First-principles data

[DFT (PBEsol)] beta-W(1 1 0) slab, 8.0 Å thick layer: calculated band gap = 0.00 eV; vs measured: bulk W (β, Pm-3n): band gap = 0 eV (a metal, no gap)
[DFT (PBEsol)] TiRh3 (space group Pm-3m), Mo substituting for Rh, 1 in 24: density of states within about 0.4 eV of the Fermi level = 0.839 states/eV per atom
[HSEsol] Ba2N2F(0 1 0) slab (space group C2/c), 8.2 Å thick layer (remark: doubtful: this k-mesh is coarse for a metal): electron affinity = 0.94 eV
[DFT (PBEsol)] intermetallic La3Tl4Sn2 (space group C2/m): density of states within about 0.4 eV of the Fermi level = 0.356 states/eV per atom
[r2SCAN meta-GGA] intermetallic Ti2Ru3Al(1 1 0) slab (space group P4/mmm), 8.6 Å thick layer: work function = 4.59 eV
[DFT (PBEsol)] ordered Sc0.75Al0.25N (space group Pmmn): formation energy = -1.82 eV/atom
[optB88-vdW] intermetallic TiNbNi(0 1 0) slab (space group Ima2), 12.1 Å thick layer (remark: doubtful: it includes the strain energy of another functional's geometry): surface energy = 2.51 J/m2
[DFT (PBEsol)] Ga6AlAsSb6 (space group R3m), neutral vacant antimony site (site 1 of 6), 42 atoms per supercell: density of states within about 0.4 eV of the Fermi level = 0.178 states/eV per atom